Within PBE+D3(BJ), Cu6STe5 [Pmm2, #25] ((001) in-plane biaxial strain of +0.5%) is found to have a calculated electronic band gap of 0.00 eV.
Within PBE0@PBE, HfO4Sn [Cmmm, #65] (constrained to the SnGeO4 lattice) is found to have a calculated electronic band gap of 5.71 eV.
O6PbSr2Ti [P4/mmm, #123] was studied in HSEsol, where its calculated electronic band gap equals 1.18 eV.
In the lab, AsI3 (R-3) shows a band gap of 2.54 eV (single crystal, linear extrapolation to 0 K). AsI3 [P-31m, #162] was studied in HSE06 hybrid DFT, where its calculated electronic band gap equals 2.52 eV.